First-principles data

When epsilon-lutetium sesquisulfide is calculated with r2SCAN meta-GGA, the mean electronic relative permittivity is 5.790, the long-wavelength refractive index (mean over directions) is 2.406 and the birefringence (extraordinary less ordinary index) is -0.015.